First-principles data

InCrO2 (R-3m) (+0.5% biaxial strain in the (11-20) plane) was studied in DFT-PBEsol, where its atomic volume equals 13 A^3/atom. NiCu2Zn3 (P4/mmm, #123) was studied in BEEF-vdW, where its atomic volume equals 13 A^3/atom. CsCdCl2Br (P4/mmm, #123) was studied in PET-OMat-S (machine-learned potential), where its atomic volume equals 32 A^3/atom. Sr2InO3Cl (P4/nmm, #129) was studied in DFT-PBEsol, where its atomic volume equals 17 A^3/atom. Sb4Se3 (R-3m, #166) (-1% [1-100] uniaxial strain) was studied in HSE06+D3(BJ), where its atomic volume equals 26 A^3/atom. Within hybrid DFT (HSE06), SrCuGe (P63/mmc, #194) (biaxially strained by +1.6% in the (11-20) plane) is found to have an atomic volume of 24 A^3/atom. Pb2Mg2STe2Se (Amm2) was studied in DFT (r2SCAN), where its atomic volume equals 30 A^3/atom. Within DFT (r2SCAN), Ag2ScInS4 (I-4, #82) is found to have an atomic volume of 24 A^3/atom. Ga2S5 (I4/m, #87) was studied in DFT (r2SCAN), where its atomic volume equals 21 A^3/atom. half-Heusler MgPtSb was studied in HISS, where its atomic volume equals 20 A^3/atom. TaP (I41md, #109) (-0.8% [110] uniaxial strain) was studied in SG4, where its atomic volume equals 15 A^3/atom. Within B1WC, CsInBr2 (R-3m) (+1.5% biaxial strain in the (0001) plane) is found to have an atomic volume of 41 A^3/atom.